First-principles data

* aqueous cleavage of the Si-O bond of Si(CH3)(OH)2-OSiH3 (a cluster model of a low-k organosilicate) by HO2⁻ (keeping its O-O bond), 1 M etchant, 3 more waters treated explicitly, associative channel: ωB97M-V/SMD//B3LYP-D4 (remark: this method missed its lab check) largest free energy barrier at 25 °C measured from the reactants or any preceding minimum 59.8 kJ mol⁻¹, log10 of the pseudo-first-order Eyring rate constant per bond in s⁻¹ at 25 °C and 1 mol/L etchant 2.3, decimal logarithm of the second-order Eyring rate coefficient per bond in dm³ mol⁻¹ s⁻¹ at 25 °C and infinite dilution 3.9
* Cu2O(100) with 5.6 bridging OH per nm² (a model of copper's native oxide), MoOCl4 adsorbed, 1.43 nm² cell: transition-state theory on optB88-vdW//r2SCAN+rVV10 (remark: not checked against measurements; an electron probably moves on adsorption) Arrhenius activation energy of molecular desorption at 250 °C 2.23 eV, log10 of the rate constant for non-dissociative desorption in s⁻¹ at 150 °C -9.5, log10 of the rate constant for non-dissociative desorption in s⁻¹ at 250 °C -4.4, log10 of the rate constant for non-dissociative desorption in s⁻¹ at 350 °C -1.0, log10 of the rate constant for non-dissociative desorption in s⁻¹ at 450 °C 1.5